[PET-OMat-S (machine-learned potential)] Rb₂As₃ [No. 69]: V/N = 37.4 Å³ per atom
[PBEsol] ZrSiC₂ [No. 160], +0.75% uniaxial strain along [0001]: V/N = 13.2 Å³ per atom
[PBEsol+U] SrCdZnAs₂ [No. 156], +3% biaxial strain in the (0001) plane: V/N = 24.4 Å³ per atom
[PET-OMat-S (machine-learned potential)] Ba₂ZrTe₄ [No. 139], -2.4% biaxial strain in the (001) plane: V/N = 38.3 Å³ per atom